Simulation summary

compound  system  functional  remark  result
InGaZnO4 in a low-density amorphous state at 5.53 g/cm³  O vacancy (charge +1; the missing O was bonded to 2 In, 1 Ga and 1 Zn; nearest metals Zn at 1.7 Å, Ga at 1.9 Å, In at 2.3 Å, In at 2.7 Å and Zn at 3.8 Å)  r²SCAN  not checked against measurements; a learned potential made the glass; this form is never the stable one in HSE06  rms width of the whole ESR spectrum from In, Ga and H hyperfine coupling 11.5 mT; rms width of the whole ESR spectrum from In, Ga and H hyperfine coupling with the dominant nucleus omitted 9.4 mT; fractional spin participation ratio in a supercell of approximately 170 atoms 0.047
Cl-passivated Si(100)-2×1 with each dimer atom bonded to one Cl  reaction B2H6 → B2H5* + H* (opening one of the surface's Si-Si bonds), A = 1.18 nm² per cell  ωB97M-V//r2SCAN+rVV10  r2SCAN+rVV10 missed its lab check on barriers  Ea from the adsorbed state 2.80 eV; transition-state energy relative to the separated reactants 2.59 eV
single Li atom on free-standing graphene with a V_C monovacancy, 2% biaxial tensile strain  -  r2SCAN+rVV10  not checked against measurements  trans-sheet penetration energy barrier measured from the as-landed position 2.39 eV
Ir(111) slab, initially bare, with S surface coverage of 7.9 atoms per square nanometre  surface area of 0.76 nm² per cell  r2SCAN+rVV10  this method missed its lab check on level shifts  work function Φ 4.70 eV; work-function difference, modified minus unmodified surface -0.95 eV